First-principles data

According to rVV10, C2N2S2Se in Pnma (at 1 GPa) has a hole mass (harmonic mean over directions) of 1.977 m_e.
According to AM05, ordered Hg0.6Zn0.4S in Cm, no. 8 has a hole mass (harmonic mean over directions) of 0.190 m_e.
According to DFT-PBEsol, Bi3O4At in P4/mmm has a hole mass (harmonic mean over directions) of 0.515 m_e and a median energy of the optical transitions of 4.646 eV.
At the HSEsol level, YMg2SbO6 in R3, no. 146 (+2.4% shear deformation between [0001] and [1-100]) (remark: doubtful) shows a hole mass (harmonic mean over directions) of 3.292 m_e.
At the DFT (r2SCAN) level, sodium chloride (NaCl) in R3m, no. 160 (+3% biaxial strain parallel to (11-20)) (remark: doubtful) shows a hole mass (harmonic mean over directions) of 2.688 m_e.
At the DFT (LDA) level, Cd3Be3SeTe5 in P3m1, no. 156 shows a hole mass (harmonic mean over directions) of 0.297 m_e.
According to DFT (LDA), Ba3As2S8 in P-3m1 (+1.5% biaxial strain in the (0001) plane) has a hole mass (harmonic mean over directions) of 0.818 m_e and a median energy of the optical transitions of 5.560 eV.
According to rev-vdW-DF2, InGaS3 in Cmc21 (+1.2% biaxial strain in the (010) plane) has a hole mass (harmonic mean over directions) of 0.764 m_e, an energy relative to the unstrained cell of 2.295 meV/atom and a mean in-plane stress, positive in tension of 1.432 GPa.
According to DFT (LDA), AlScY2O6 in R-3, no. 148 has a hole mass (harmonic mean over directions) of 0.957 m_e.
At the DFT-PBEsol level, Mg3STe2 in P3m1, no. 156 shows a hole mass (harmonic mean over directions) of 0.536 m_e, a shear modulus (Hill average) of 12.28 GPa, a Young's modulus (Hill average) of 33.48 GPa, an elastic constant C11 of 58.57 GPa and an elastic constant C12 of 33.15 GPa.
According to DFT (LDA), InZnPTe in R3m, no. 160 has a hole mass (harmonic mean over directions) of 0.147 m_e.
At the DFT (r2SCAN) level, Tl2H4AsPO8 in C2, no. 5 (in the unit cell of Cs2H4AsPO8) (remark: doubtful) shows a hole mass (harmonic mean over directions) of 3.428 m_e.
According to DFT (LDA), SrCaRuH6 in F-43m (remark: doubtful) has a hole mass (harmonic mean over directions) of 8.570 m_e.
At the AK13 level, Sn5GeN8 in R-3m shows a hole mass (harmonic mean over directions) of 0.959 m_e.
At the DFT (r2SCAN) level, GePtO4 in I41md, no. 109 shows a hole mass (harmonic mean over directions) of 1.839 m_e.
According to r2SCAN+rVV10, CdI2-type nickel dioxide (remark: doubtful) has a hole mass (harmonic mean over directions) of 3.359 m_e.
According to r2SCAN+rVV10+SOC, C4H10F4PbS2 in P21/c, no. 14 (remark: doubtful) has a hole mass (harmonic mean over directions) of 7.948 m_e.
At the DFT-PBEsol level, Mg3Cd3S2Se4 in P3m1, no. 156 (uniaxial strain ε = -2% along [11-20]) shows a hole mass (harmonic mean over directions) of 0.434 m_e, an energy relative to the unstrained cell of 1.560 meV/atom and a uniaxial stress, positive in tension of -0.909 GPa.
According to DFT (r2SCAN), Bi2Si3O9 in P63/m, no. 176 (-1.5% biaxial strain parallel to (10-10)) has a hole mass (harmonic mean over directions) of 1.740 m_e, an energy relative to the unstrained cell of 3.352 meV/atom and a mean in-plane stress, positive in tension of -2.310 GPa.
According to non-SCC DFTB+LJ (tight binding), MoS3 in Pnma (remark: doubtful) has a hole mass (harmonic mean over directions) of 1.746 m_e.
According to DFT (r2SCAN), ordered LiSn0.5Ge0.5S2 in Cm, no. 8 (remark: doubtful) has a hole mass (harmonic mean over directions) of 0.675 m_e.
According to r2SCAN+D4, C4H10N2S4 in P21/c, no. 14 (+3% shear deformation between [010] and [001]) has a hole mass (harmonic mean over directions) of 1.340 m_e.
According to DFT (r2SCAN), a two-dimensional structure of GST124 (GeSb2Te4) (-2% uniaxial strain along the shortest lattice vector) has a hole mass (harmonic mean over directions) of 0.211 m_e.
At the DFT-PBEsol level, Bi4SiSe8 in F-43m, no. 216 shows a hole mass (harmonic mean over directions) of 0.616 m_e.